* H2Al2SO3, nanosheet: PBE (remark: doubtful: the cell and its end members may not have kept one structure) mixing energy relative to isostructural HAlO2 and HAlS2 sheets 24.92 meV per atom